With DFT-LDA, we obtain for ScAlO3 in P21/m (remark: without LO-TO splitting) a highest optical phonon frequency at Γ of 817 cm-1.